Computed values

α-In2Se3 bilayer whose upper layer (4-fold side down) shifts laterally from BcCaB to CaAbC over an AcBbA lower layer (4-fold side up), compressed along the stacking direction at 0.5 GPa, stacking written bottom first, anions in caps
functional: optB86b-vdW
remark: the same calculation in r2SCAN+rVV10 missed its lab check; a layer's own planes slip at some shifts, so it may keep its form only by symmetry; sensitive to the choice of valence shells
width of a shear domain wall (Frenkel-Kontorova model): 3.01 nm

parallel-aligned WS2 bilayer undergoing in-plane interlayer translation from AbA BcB to AbA CaC registry, compressed along the stacking direction at 4 GPa, stacking written bottom first, anions in caps
functional: optB86b-vdW
remark: the same calculation in r2SCAN+rVV10 missed its lab check; sensitive to the choice of valence shells
width of a shear domain wall (Frenkel-Kontorova model): 2.70 nm

R-type BN bilayer whose stacking order changes from Ab Bc to Ab Ca as one layer slides over the other, compressed along the stacking direction at 0.5 GPa, stacking written bottom first, anions in caps
functional: r2SCAN+rVV10
remark: this method missed its lab check
width of a shear domain wall (Frenkel-Kontorova model): 6.38 nm

AP-stacked bilayer ZrSe2 along the sliding path from AbC AcB to AbC BaC, biaxial strain of -2%, stacking sequence read from the bottom up, capital letters denote anions
functional: rev-vdW-DF2
remark: the same calculation in r2SCAN+rVV10 missed its lab check; rough, as the gap is nearly or fully closed; sensitive to the choice of valence shells
width of a shear domain wall (Frenkel-Kontorova model): 4.40 nm

parallel-aligned bilayer H-MoTe2 during the sliding transition from AbA-BcB to AbA-CaC, compressed along the stacking direction at 0.5 GPa, stacking written bottom first, anions in caps
functional: DFT-LDA
remark: the same calculation in r2SCAN+rVV10 missed its lab check
width of a shear domain wall (Frenkel-Kontorova model): 2.77 nm

AP-stacked bilayer PtSe2 along the sliding path from AbC AcB to AbC BaC, compressed along the stacking direction at 2 GPa, stacking written bottom first, anions in caps
functional: rev-vdW-DF2
remark: the same calculation in r2SCAN+rVV10 missed its lab check; sensitive to the choice of valence shells
width of a shear domain wall (Frenkel-Kontorova model): 2.09 nm

parallel-aligned MoSe2 bilayer undergoing in-plane interlayer translation from AbA BcB to AbA CaC registry, biaxial strain of -4%, stacking sequence read from the bottom up, capital letters denote anions
functional: DFT-LDA
remark: the same calculation in r2SCAN+rVV10 missed its lab check
width of a shear domain wall (Frenkel-Kontorova model): 4.28 nm